Computed values

According to ωB97X-D3(BJ), the gas-phase oxidative addition Rh(hfac)(CO) + H2O → RhH(hfac)(OH)(CO) (hfac: hexafluoroacetylacetonate) (remark: a species has a lower, rearranged form) has a q_Hirshfeld(Rh) in the product of 0.47 e.